* Ni(CH3N(CH3)CH2CHN(CH3)CH3) adsorbed at the (111) face of NiSi2 with Si termination: rev-vdW-DF2 shortest adsorbate-to-substrate Ni–Si bond distance 2.21 Å, shortest bond from adsorbate Ni to surface Ni 2.54 Å, shortest adsorbate-to-substrate N–Si bond distance 2.03 Å, longest carbon-nitrogen bond length in the adsorbate 1.54 Å, d(Ni–C) in the adsorbate 1.99 Å, intramolecular C–C bond length of the adsorbed species 1.52 Å
* NiF surface species on NiSi(010) with Ni and Si in the outermost layer (axis lengths b < a < c): rev-vdW-DF2 shortest adsorbate-to-substrate Ni–Si bond distance 2.18 Å, shortest bond from adsorbate Ni to surface Ni 2.46 Å, shortest adsorbate-to-substrate F–Ni bond distance 2.04 Å, d(Ni–F) in the adsorbate 1.89 Å
* Ni(cyclo[CCHCHCHCH]) adsorbed on Ni-terminated δ-Ni2Si(100) (axes b < a < c): rev-vdW-DF2 shortest adsorbate-to-substrate Ni–Si bond distance 2.29 Å, shortest bond from adsorbate Ni to surface Ni 2.53 Å, shortest adsorbate-to-substrate C–Ni bond distance 2.09 Å, d(Ni–C) in the adsorbate 1.88 Å, max. C-C bond length (adsorbate) 1.47 Å